formula & symmetry & functional & average distance from Be to its 6 nearest neighbors [angstrom] \\
\hline
BeCdSn4Zn2Te8 & P-1 & DFT-PBEsol & 2.754 \\